Crystal & Case & Functional & Remark & Result \\
\hline
amorphous InGaZnO4 (cooled at 270 K/ps) & O atom (bonded to 3 In and 1 Zn; 2.88 Å from the defect) at an O vacancy (charge +2; the missing O was bonded to 1 In, 1 Ga and 1 Zn; nearest metals In at 2.6 Å, Zn at 2.7 Å, Zn at 2.8 Å, Ga at 2.9 Å and In at 3.1 Å) & HSE06 on r²SCAN geometries & such values missed their lab check; a learned potential made the glass; includes a lasting rearrangement of the glass & oxygen-17 quadrupolar coupling C_Q 1.95 MHz \\
w-aluminium nitride & tungsten interstitial & DD-RSH-CAM & the guest may have taken a host atom's site & r$_{min}$(W–N), charge state q = +5 1.81 Å; r$_{min}$(W–N), charge state q = +4 1.92 Å \\
diamond cubic elemental silicon & substitutional antimony impurity paired with a nitrogen interstitial, charge +1, spin 1/2, about Cs symmetry, nucleus: N with 3 Si at 1.73 to 1.77 Å, part of the defect, 1.73 Å from the atom with the most spin & r²SCAN on HSE06 geometries & sensitive to the k-mesh & e²Qq/h (¹⁴N) -2.47 MHz; site spin magnetisation (Voronoi-cell integration) 0.022 electrons \\
reconstructed clean β-Ga$_2$O$_3$(010) surface after replacement of 5.1 O atoms per nm² with 2 F each & reaction O(surface) + 2 HF(g) → 2 F(surface) + H2O(g), 1.37 nm² surface cell & RPA@PBEsol//r²SCAN+rVV10 & not checked against measurements; a rebuilt layer, which a real surface needn't reach & ΔE$_r$ averaged over coverage from 0 to this value -2.03 eV \\